Calculated properties

Compound  System  Theory  Remark  Apparent activation energy relative to the gas-phase reactant [eV]
surface reaction HCOOH_ads → COOH_ads + H_ads on Ru(0001) with 5.9 × 10¹⁴ cm⁻² of preadsorbed CH3  slab cell with a surface area of 1.02 nm²  RPBE//rev-vdW-DF2  any barrier to entering the layer is left out  0.76
reaction Ir(MeCp)(chd)* → Ir(chd)* + (MeCp)* on Ir(211) precovered with 7.7 O per nm²  1.82 nm² cell, chd: 1,3-cyclohexadiene  r²SCAN+rVV10//rev-vdW-DF2  the same calculation in rev-vdW-DF2 missed its lab check on clean surfaces' barriers; the top lies below the separated reactants or products  -3.02
the reaction Rh(acac)(CO)2* → Rh(CH3C(O)CHC(CH2)O)(CO)2* + H* on Rh(211) precovered with 11.2 B per nm²  1.78 nm² cell, acac: acetylacetonate  rev-vdW-DF2  this method missed its lab check on clean surfaces' barriers  -2.86
Ti5Si3(0001), Si/Ti-terminated: cyclo[CH2CH2CH2CH2CH2]* → cyclo[CH2CH2CH2CH2CH]* + H*  -  RPBE//rev-vdW-DF2  the program warned about an electronic state  0.86